Compound; Symmetry; System; Theory; Remark; Result
Mg2SeI2; P-3m1, No. 164; -; r2SCAN+D3(BJ); -; mean electron effective mass 0.38 m_e
HfTa3V4C8; Pm, No. 6; Nb substitutional on vanadium (site 2 of 4), 1 of 8 replaced; r2SCAN; -; "lattice constant a 5.365 Å; lattice constant b 3.092 Å; lattice constant c 10.18 Å; mean distance from the doped site to its 6 nearest neighbours 2.199 Å; change in volume per atom 1.494 %"
TaRu2Rh; P4/mmm, No. 123; neutral Rh-on-Ta antisite, pure-element reservoirs, 32-atom supercell; PET-OMat-S (machine-learned potential); -; formation energy 1.92 eV
GeSe2; Fdd2, No. 43; Re substitutional on Ge (site 1 of 2), 1 of 12 replaced; TM; -; "net spin moment of the cell 1 μB; largest spin moment on one atom 0.634 μB"
Ga7P2As5; I-4m2, No. 119; Bi substitutional on As (site 3 of 3), 1 of 10 replaced; HSE06; doubtful: it includes the strain energy of another functional's geometry; substitution energy 1.41 eV
delafossite PdCoO2; R-3m, No. 166; Mn substitutional on Co, 1 of 7 replaced; r2SCAN; -; "density of states within about 0.4 eV of the Fermi level 0.312 states/eV per atom; spin polarisation near the Fermi level 7.13 %; net spin moment of the cell 3.466 μB; largest spin moment on one atom 2.836 μB"
K3ScTa2O9; P-3m1; neutral Ta vacancy, 30-atom cell; PBEsol; -; density of states within about 0.4 eV of the Fermi level 0.535 states/eV per atom
In6TiGa11Sb18; P1, No. 1; -; r2SCAN+D3(BJ); -; largest spin moment on one atom 0.955 μB
Hf2TiGeO8; P2/m, No. 10; neutral vacancy on the O sublattice (next to 2 Ge and 1 Hf), 24-atom host supercell; DD-RSH-CAM; -; "calculated widest gap near the Fermi level 2.205 eV; calculated gap between filled and empty levels 2.141 eV"
La3Ru2Sn7; P2/m, No. 10; neutral interstitial La, pure-element reservoirs, 24-atom supercell; PET-OMat-S (machine-learned potential); -; formation energy 2.22 eV
CaTi2Ir2; I4/mmm, No. 139; -; MACE-MPA-0 (machine-learned potential); -; lowest optical phonon at the zone centre (negative if imaginary) 91.37 cm⁻¹
Mo3MnRu2; P4/mmm, No. 123; -; PBEsol; -; net magnetic moment 0.09 μB/atom